| Formula | System | Functional | Remark | Result |
|---|---|---|---|---|
| amorphous mixed oxide of indium, gallium and zinc in the atomic proportions 4:1:1 | Zn atom (bonded to 4 O; 3.04 Å from the defect) at an O vacancy (charge +2; the missing O was bonded to 3 In and 1 Ga; nearest metals In at 2.2 Å, Ga at 2.2 Å, In at 2.4 Å, In at 2.7 Å and Zn at 3.0 Å) | LAK on r²SCAN geometries | such values missed their lab check; a learned potential made the glass; includes a lasting rearrangement of the glass | ⁶⁷Zn quadrupole coupling constant (C_Q) 26.7 MHz |
| GeH2(SiH3)–OH + H3O⁺(aq) (Ge–O acid hydrolysis, SiGe cluster model) | explicit solvation by 3 further H2O, 1 mol dm⁻³ etchant, by an associative mechanism | LC-ωPBE-D3(BJ)/SMD//B3LYP-D4 | this method missed its lab check | ΔG‡(25 °C, largest rise from reactants or any earlier minimum) 32.7 kJ/mol; log10 of the Eyring rate constant per bond (s⁻¹) at 25 °C and 1 M etchant 7.1 |